- bare TiN(100), reaction Ru(tmm)(CO)3 → Ru(tmm)(CO)2* + CO* (Ru(tmm)(CO)3 = tricarbonyl(trimethylenemethane)ruthenium) at a full inhibitor layer of 2,2,6,6-tetramethyl-3,5-heptanedione (enol) (bound by Hthd → C11H19O2* + ½ H2; 1.7 per nm²), 1.78 nm² cell: optB88-vdW//r2SCAN+rVV10 (remark: not checked against measurements) reaction energy (from the separated reactants to the adsorbed products) -0.03 eV
- bare (110) face of tungsten, triisobutylaluminium adsorbed on a full inhibitor layer of aniline (bound by aniline → C6H6N* + ½ H2; 2.7 per nm²), less one molecule per cell,, 1.48 nm² periodic slab model: transition-state theory on rev-vdW-DF2//r2SCAN+rVV10 (remark: not checked against measurements; with estimated vibrations) Arrhenius activation energy of molecular desorption (250 °C) 1.45 eV, log10 of the rate constant of molecular desorption in s⁻¹ (150 °C) 2.2, log10 of the rate constant of molecular desorption in s⁻¹ (250 °C) 5.5, log10 of the rate constant of molecular desorption in s⁻¹ (350 °C) 7.7
- Ru(0001)-(2×2)-O (0.25 ML, hcp sites), MoO2Cl2 adsorbed on a full inhibitor layer of (dimethylamino)trimethylsilane (bound by SiMe3(NMe2) → SiC3H9* + C2H6N*; 1.1 per nm²), less one molecule per cell,, 1.76 nm² periodic slab model: rev-vdW-DF2//r2SCAN+rVV10 (remark: not checked against measurements) molecular adsorption energy (negative if bound) -2.03 eV
- methylated amorphous SiO2 (a model of SiOCH), with 2.8 Si-CH3 and 1.4 OH per nm², carrying the product of O-H* + Ru(dmpd)2 → O-Ru(dmpd)* + Hdmpd, H2 adsorbed, 1.45 nm² cell, gas at 10 Pa: transition-state theory on rev-vdW-DF2//r2SCAN+rVV10 (remark: not checked against measurements; one patch of a glass that a learned potential made; the precursor's own reaction is doubtful; the slab may have a lower form) log10 of the equilibrium fractional coverage by the intact molecule, ignoring reactions (250 °C) -7.0
- OH-terminated amorphous HfO2 (6.7 OH nm⁻²), reaction O-H* + Hf(MeCp)2Me(OMe) → O-Hf(MeCp)2(OMe)* + CH4 (Hf(MeCp)2Me(OMe) = methoxo(methyl)bis(methylcyclopentadienyl)hafnium) at a full inhibitor layer of ethanol (bound by EtOH + OH* → C2H5O* + H2O; 5.9 per nm²), less one molecule per cell,, A = 1.19 nm², P = 10 Pa: transition-state theory on rev-vdW-DF2//r2SCAN+rVV10 (remark: not checked against measurements; a spectator ligand has slipped on or left its metal; one patch of a glass that a learned potential made; with estimated vibrations) log10 of the net rate per site in s⁻¹, ignoring competing reactions (150 °C) -25.9, log10 of the net rate per site in s⁻¹, ignoring competing reactions (250 °C) -21.9, log10 of the net rate per site in s⁻¹, ignoring competing reactions (350 °C) -19.2
- clean (110) surface of NiAl, tetrakis(dimethylamido)hafnium adsorbed on a full inhibitor layer of butanethiol (bound by BuSH → C4H9S* + ½ H2; 6.5 per nm²), less one molecule per cell,, 0.92 nm² periodic slab model: transition-state theory on optB88-vdW//r2SCAN+rVV10 (remark: not checked against measurements; the reference layer relaxed to a lower form; with estimated vibrations) Arrhenius activation energy of molecular desorption (250 °C) 1.01 eV, log10 of the rate constant of molecular desorption in s⁻¹ (150 °C) 7.0, log10 of the rate constant of molecular desorption in s⁻¹ (250 °C) 9.4, log10 of the rate constant of molecular desorption in s⁻¹ (350 °C) 10.9
- bare Cu(111), reaction C8H20NSi* + H2O → SiMe2(nBu)(NMe2) + OH* at a full inhibitor layer of butyl(dimethylamino)dimethylsilane (bound by SiMe2(nBu)(NMe2) → SiC8H20N* + ½ H2; 1.3 per nm²), 1.48 nm² cell, gas at 10 Pa: transition-state theory on rev-vdW-DF2//r2SCAN+rVV10 (remark: r2SCAN+rVV10 missed its lab check on layers' densities and losses) log10 of the net rate per site in s⁻¹, ignoring competing reactions (150 °C) -8.3, log10 of the net rate per site in s⁻¹, ignoring competing reactions (250 °C) -6.5, log10 of the net rate per site in s⁻¹, ignoring competing reactions (350 °C) -5.3, log10 of the net rate per site in s⁻¹, ignoring competing reactions (450 °C) -4.3